Calculated properties

At the HSE06 on r2SCAN geometries level, a hydroxyl's O at interstitial H (charge -1; with two electrons trapped on metals) in amorphous In-Zn oxide (In:Zn = 5:1) (remark: such values missed their lab check; a learned potential made the glass; most sites may ionize in a larger cell; some sites aren't minima in HSE06; most sites include a lasting rearrangement of the glass; most sites are probably less stable than at charge +1) shows a site-averaged magnitude of C_Q for ¹⁷O coordinated to 1 In and 1 Zn (4 sites) of 5.96 MHz. According to r2SCAN, an O atom (bonded to 5 In; 2.93 Å from the defect) at an O vacancy with one H 2.1 Å away (charge -1; as H on metal; the missing O was bonded to 3 In; the metals nearest to the vacant site are In at 1.6 Å, In at 1.8 Å, In at 2.1 Å, In at 3.6 Å and In at 3.8 Å) in amorphous In2O3 (remark: such values missed their lab check; a learned potential made the glass; it may ionize in a larger cell; metals trap two of the electrons, and in HSE06 such forms are almost never as stable as charge +1) has a NQCC C_Q for ¹⁷O of 1.45 MHz and a η_Q of 0.49.